Calculations on an added Ge atom in a-Ta39Al14N47 (relaxed from the largest voids, site-averaged) with r2SCAN (remark: not checked against measurements; a learned potential made the glass) yield a dissolution energy relative to bulk Ge of 2.36 eV.